| crystal | symmetry | system | functional | result |
|---|---|---|---|---|
| BaSrHf2O6 | Pmm2 | +3% biaxial strain in the (100) plane | PBE | a-axis length 4.120 angstrom; b 8.610 angstrom; c lattice constant 4.305 angstrom; ρ_calc 7.372 g/cm3; mean nearest-neighbour distance 2.237 angstrom; minimum distance from Sr to its nearest neighbors 2.724 angstrom |
| In8Se7S | Pm | - | PET-OMAD-S+D3(BJ) (machine-learned potential) | enthalpy of formation -0.4 eV atom⁻¹ |
| Cu2SiO4 | I41/amd | +1.5% uniaxial strain along [001], other dimensions held | PBEsol | theoretical electronic band gap 0.0 eV |
| Bi2RuFeO6 | C2/m | at 1.5 GPa | HSE03 | net spin moment 0.6 μB/atom |